DFT results

We ran r2SCAN on S in P3121 and found that its computed smallest direct gap is 2.588 eV.